First-principles data

crystal & space group & system & experiment & functional & remark & net magnetization [μB/atom] \\
\hline
RhCu & Pm3̄m, No. 221 & - & - & r²SCAN & - & 0.6 \\
Sr₂Fe₂OSe₂F₂ & I4/mmm, No. 139 & at 12 GPa & - & PBEsol+SOC & - & 0.8 \\
TiMnRhSn & F-43m & on the lattice of TiMnCoSn & - & r²SCAN & - & 0.0 \\
MoZn₄ & Im3̄m, No. 229 & - & - & HSE06 & - & 0.8 \\
TaVAu₆ & Cmmm, No. 65 & - & - & BEEF-vdW & - & 0.3 \\
Mn₂Bi & P4/nmm, No. 129 & - & - & optB88-vdW+SOC & not the ground state & 2.4 \\
VInSbF₆ & P3, No. 143 & +2% biaxial strain in the (0001) plane & - & r²SCAN & - & 0.3 \\
AlCrO₂Cl₂ & Pmm2, No. 25 & - & - & HSE06+D3 & - & 0.5 \\
Ca₂La₄Mn₂ON & I4/mmm, No. 139 & - & - & r²SCAN & - & 0.8 \\
TiAlO₃ & R3̄, No. 148 & on the lattice of TiRuO3 & - & HSE06 & - & 0.2 \\
Heusler Co₂MnGa & Fm3̄m, No. 225 & +0.8% uniaxial strain along [110] & unstrained Co2MnGa (cubic Heusler, Fm-3m): saturation moment per atom = 1.01 μB & HSE06 & - & 1.9 \\
Mg₂NiO₃ & Immm, No. 71 & -1.5% uniaxial strain along [100], other dimensions held & - & r²SCAN+rVV10 & - & 0.0 \\
MgFe₂O₃ & C2/m, No. 12 & at 1.5 GPa & - & r²SCAN+rVV10 & not the ground state & 0.0 \\
NaNiO₂ (sodium nickel dioxide) & P2₁/c, No. 14 & - & - & BEEF-vdW & - & 0.2 \\
Ni₅Al & Cmmm, No. 65 & - & - & LDA & - & 0.2 \\
TlErTe₂ & R3̄m, No. 166 & - & - & LDA & not the ground state & 0.7 \\